crystal  space group  system  experimental value  method  remark  result
tetragonal Li2MnSe4Sn  No. 82  -3% biaxial strain in the (001) plane  -  PBEsol+DMFT  -  largest lasting moment of a d shell in the paramagnet 4.803 μB; largest instantaneous moment of a d shell 4.824 μB
tetragonal Au2CoIrSr8  No. 139  -  -  r²SCAN+SOC  doubtful  largest spin moment on one atom 1.456 μB
trigonal AsKS2  No. 164  -  -  revPBE0  -  calculated band gap 2.05 eV
tetragonal Mg3RuSc2  No. 123  -  -  HSE06  without LO-TO splitting  highest zone-center phonon 305 cm⁻¹
palmierite-type Ba3Nb2O8  R-3m  -2.4% biaxial strain in the (0001) plane, other dimensions held  -  r2SCAN  -  mean distance to the nearest neighbour 2.019 Å; shortest distance from Nb to its first shell of neighbours 1.838 Å; longest distance from Nb to its first shell of neighbours 1.842 Å
HP1-silicon disulfide  No. 14  +2.4% uniaxial strain along [010]  unstrained SiS2 (orthorhombic, Ibam): density = 2.02 g/cm³  HSE06+D3  -  lattice constant a 6.295 Å; lattice constant b 8.084 Å; lattice constant c 5.823 Å; density 2.118 g/cm³; mean distance to the nearest neighbour 2.123 Å; shortest distance from Si to its first shell of neighbours 2.121 Å
tetragonal Ag5Fe4  No. 139  -  -  EAM (force field)  -  elastic constant C44 66.42 GPa; Poisson's ratio (Hill average) 0.334; longitudinal speed of sound in a polycrystal 4.463 km/s; transverse speed of sound in a polycrystal 2.227 km/s; elastic Debye temperature 301.2 K
trigonal CsKLi2Te2  No. 164  -  -  PBEsol  -  lowest optical phonon at the zone centre (negative if imaginary) 46.58 cm⁻¹; mean electronic relative permittivity 4.623; long-wavelength refractive index (mean over directions) 2.150; birefringence (extraordinary less ordinary index) -0.017